Formula	System	Functional	Distance from the B atom to its nearest neighbour, P (charge +3) [Å]	Distance from the B atom to its nearest neighbour, P (charge +2) [Å]	Distance from the B atom to its nearest neighbour, P (charge +1) [Å]	Distance from the B atom to its nearest neighbour, P (charge 0) [Å]	Distance from the B atom to its nearest neighbour, P (charge -1) [Å]
zinc-blende aluminum monophosphide	point defect B(i)	hybrid DFT (HSE06)	1.96	2.03	1.73	2.04	1.82